{"compound": "K₂SCl₄", "space_group": "I4/mmm, no. 139", "method": "r2SCAN+rVV10", "shortest S–Cl distance [Å]": 2.36, "shortest K–Cl distance [Å]": 3.19}
{"compound": "In(HF2)F2", "space_group": "C2/c", "method": "r2SCAN+rVV10", "volume [Å³ per atom]": 12}
{"compound": "SnRuCoTa", "space_group": "F-43m, no. 216", "method": "r²SCAN", "calculated smallest direct gap [eV]": 1.17, "calculated band gap in the presence of spin-orbit coupling [eV]": 0.34}
{"compound": "Y3MgRh8", "space_group": "R3m", "method": "r²SCAN", "ħω_p (intraband, unscreened) [eV]": 3.89, "minimum unscreened ħω_p over polarizations [eV]": 3.70, "lowest-energy plasmon [eV]": 9.75, "Q_LSP (−ε′/ε″) at 633 nm": 0.54, "fraction of incident sunlight absorbed by an opaque specimen [%]": 32, "daylight transmittance of a 10 nm film [%]": 20}
{"compound": "Al₂Sc", "space_group": "Cmmm, no. 65", "method": "r²SCAN", "average Sc Bader charge [e]": 1.28, "average Al Bader charge [e]": -0.64}
{"compound": "Pd7GeSb2", "space_group": "I4/mmm", "method": "r²SCAN", "avg. Im ε_inter for λ from 800 to 2500 nm": 57}
{"compound": "CoCu₂Ac₃O₉", "space_group": "P-3m1, no. 164", "method": "HSE", "largest sphere-integrated Co moment magnitude [μB]": 1.70, "largest sphere-integrated Cu moment magnitude [μB]": 0.94, "largest sphere-integrated O moment magnitude [μB]": 0.15}
{"compound": "Mn₃NbTi₂", "space_group": "P4/mmm, no. 123", "method": "r²SCAN", "μ_0M_s [T]": 0.26, "spin polarization at E_F [%]": -55}
{"compound": "Ir₃Rh₃La₂B₄", "space_group": "P2/m, no. 10", "method": "r²SCAN", "spectral reflectance R(λ) at 450 nm [%]": 44, "spectral reflectance R(λ) at 550 nm [%]": 50, "spectral reflectance R(λ) at 633 nm [%]": 56, "spectral reflectance R(λ) at 650 nm [%]": 57}
{"compound": "FeRh4CuAl2", "space_group": "P4/mmm", "method": "r²SCAN", "K_0 [GPa]": 215}
{"compound": "Mg₂CaSe₃", "space_group": "Immm, no. 71", "method": "r²SCAN", "electron DOS effective mass [m_0]": 0.82, "N_C (300 K) [cm^-3]": 1.9e+19, "splitting between the lowest and second-lowest conduction bands [eV]": 0.29, "effective mass of holes [m_0]": 0.76, "m_h* (DOS) [m_0]": 0.77, "effective density of states at the valence band edge at room temperature [cm^-3]": 1.7e+19}
{"compound": "Zn₁₁CoCa", "space_group": "C2/m, no. 12", "method": "r²SCAN", "volume [Å³ per atom]": 15}